Simulation summary

## Hg2MgS3 [Cmc21], H_i defect
DD-RSH-CAM results
transition level ε(+/0) measured from the VBM: 2.19 eV
donor ionization energy (+/0): 0.01 eV